Task: estimate the HSE06-D3(BJ)//r2SCAN+rVV10 result for the reaction Si2H6(g) → Si2H5* + H* (dissociative adsorption) at the two atoms of one dimer (bare Ge and bare Ge) on clean Si(001)-(2×1) with its surface layer replaced by Ge (2.36 nm² simulation cell) (remark: r2SCAN+rVV10 missed its lab check on barriers).
Answer: activation energy from the adsorbed state 0.58 eV, energy of the transition state above the separated reactants -0.16 eV, ΔE‡_rev 1.85 eV and overall energy barrier (largest rise from any state to a later one) 0.58 eV

Q: What does HSE06-D3(BJ)//r2SCAN+rVV10 with a CCSD(T) cluster correction give for the etch step (*O)3Si(OH) + HCl(g) → (*O)2SiCl(OH) + *OH (HCl breaking the Si-O back bond) on amorphous SiO2 with 2.1 OSiMe3 and 2.1 OH per nm² (at the Si that starts bonded to O at 1.61, O at 1.61, O at 1.62 and O at 1.65 Å, whose 1.65 Å bond breaks, 1.45 nm² cell) (remark: r2SCAN+rVV10 missed its lab check on barriers; one patch of a glass that a learned potential made; one site of one small amorphous model; the reference surface relaxed to a lower form)?
A: The activation energy from the adsorbed state is 2.25 eV, the ΔE_TS vs. isolated reactants is 1.94 eV, the backward activation energy E_a,b is 0.30 eV and the overall energy barrier (largest rise from any state to a later one) is 2.25 eV.

Task: estimate the ωB97M-V//r2SCAN+rVV10 result for the reaction N-H* + SiHCl3 → N-SiHCl2* + HCl on amorphous Si3N4 with 4.3 NH2 and 4.3 NH per nm² (1.16 nm² cell) (remark: r2SCAN+rVV10 missed its lab check on barriers; includes a surface proton's move; its edge-sharing tetrahedra may be unusually reactive; one patch of a glass that a learned potential made; the slab has a lower form).
Answer: activation barrier from the adsorbed state 0.62 eV

Q: What does HSE06-D3(BJ)//r2SCAN+rVV10 give for the reaction SiCl2(g) + Cl* → SiCl3* (insertion in a surface bond) at a surface Ge atom on Ge(001)-2x1:Cl (2.56 nm² simulation cell) (remark: not checked against measurements)?
A: The activation energy from the adsorbed state is 0.09 eV, the energy of the transition state above the separated reactants is -0.29 eV, the ΔE‡_rev is 2.00 eV and the overall energy barrier (largest rise from any state to a later one) is 0.09 eV.

Task: estimate the rev-vdW-DF2//r2SCAN+rVV10 result for the etch step (*Si)3Si• + NF3(g) → (*Si)3SiF + NF2(g) (the dangling bond taking F from NF3) on Si(111), with one F on each top Si atom (1.15 nm² cell) (remark: r2SCAN+rVV10 missed its lab check on barriers; semilocal DFT tends to lower or remove radicals' barriers).
Answer: activation energy from the adsorbed state 0.03 eV, ΔE_TS (relative to the separated reactants) -0.12 eV, backward barrier from the adsorbed product state 2.92 eV and E_a,overall (largest rise from any state to a later one, incl. desorption) 0.09 eV

Task: estimate the HSE06-D3(BJ)//r2SCAN+rVV10 result for the reaction O-H* + InMe3 → O-InMe2* + CH4 (InMe3 = trimethylindium) on a-Al₂O₃ (7.2 OH/nm²) (1.11 nm² periodic slab model) (remark: r2SCAN+rVV10 missed its lab check on barriers; includes a surface proton's move; one patch of a glass that a learned potential made; the slab has a lower form).
Answer: activation barrier from the adsorbed state 0.54 eV

Task: estimate the rev-vdW-DF2//r2SCAN+rVV10 result for the reaction WF5* → WF4* + F* (further dissociation; following WF6 → WF5* + F*; the grafted W is bonded to four Mo of the surface) on clean Mo(110) (1.12 nm² simulation cell) (remark: not checked against measurements).
Answer: barrier height 0.13 eV and ΔE‡_rev 0.76 eV

Task: estimate the rev-vdW-DF2//r2SCAN+rVV10 result for the reaction Ru(dmpd)2 → C14H21Ru* + H* (by C-H scission; Ru(dmpd)2 = bis(2,4-dimethylpentadienyl)ruthenium) on bare Ru(0001) (1.01 nm² cell) (remark: r2SCAN+rVV10 missed its lab check on barriers; crowded by its periodic images; the adsorbed molecule has a nearly broken bond).
Answer: activation barrier from the adsorbed state 0.06 eV